* K2Pd3S4 (Fddd): r2SCAN shifted to the HSE06 gap zero-frequency electronic refractive index 2.56, clamped-ion dielectric permittivity ε(∞) 6.58, refractive index at 589 nm 2.99, optical birefringence (λ → ∞) 0.037, birefringence (λ = 589 nm) 0.368, direct absorption onset at α = 1 μm⁻¹ 2.30 eV
* cubic iron scandium fluoride (FeScF₆) (Fm3̄m): r2SCAN+U shifted to the HSE06 gap zero-frequency electronic refractive index 1.46, clamped-ion dielectric permittivity ε(∞) 2.14, refractive index at 589 nm 1.48, Abbe number V_d 47, direct absorption onset at α = 1 μm⁻¹ 5.72 eV, calculated onset energy in excess of the band gap E_g 0.01 eV
* monoclinic cesium copper scandium telluride (CsCu₂Sc₃Te₆) (C2/m): r2SCAN+rVV10 shifted to the HSE06 gap zero-frequency electronic refractive index 3.15, clamped-ion dielectric permittivity ε(∞) 9.89, refractive index at 589 nm 3.82, optical birefringence (λ → ∞) 0.170, birefringence (λ = 589 nm) 0.767, direct absorption onset at α = 1 μm⁻¹ 1.16 eV
* MgS (P42/mnm): r2SCAN shifted to the HSE06 gap zero-frequency electronic refractive index 1.93, clamped-ion dielectric permittivity ε(∞) 3.73, refractive index at 589 nm 1.98, optical birefringence (λ → ∞) 0.001, birefringence (λ = 589 nm) 0.002, Abbe number V_d 25; vs expt.: MgS (B1, Fm-3m): refractive index = 2.271 (at 589 nm); MgS (rock-salt, Fm-3m): electronic permittivity = 5.11
* tetragonal LaGdO₂Br₂ (P4mm): r2SCAN+rVV10 shifted to the HSE06 gap zero-frequency electronic refractive index 2.04, clamped-ion dielectric permittivity ε(∞) 4.16, refractive index at 589 nm 2.08, optical birefringence (λ → ∞) 0.056, birefringence (λ = 589 nm) 0.059, Abbe number V_d 37
* monoclinic cesium strontium bromide (Cs₂Sr₃Br₈) (C2/m): r2SCAN+rVV10 shifted to the HSE06 gap zero-frequency electronic refractive index 1.62, clamped-ion dielectric permittivity ε(∞) 2.64, refractive index at 589 nm 1.65, optical birefringence (λ → ∞) 0.005, birefringence (λ = 589 nm) 0.006, Abbe number V_d 37
* orthorhombic Cs₄H₂ClF (Imma): r2SCAN+rVV10 shifted to the HSE06 gap zero-frequency electronic refractive index 1.63, clamped-ion dielectric permittivity ε(∞) 2.65, refractive index at 589 nm 1.66, optical birefringence (λ → ∞) 0.001, birefringence (λ = 589 nm) 0.001, Abbe number V_d 27
* KCu2VSe4 (Ama2): r2SCAN shifted to the HSE06 gap zero-frequency electronic refractive index 2.64, clamped-ion dielectric permittivity ε(∞) 6.96, refractive index at 589 nm 3.28, optical birefringence (λ → ∞) 0.114, birefringence (λ = 589 nm) 0.086, direct absorption onset at α = 1 μm⁻¹ 1.87 eV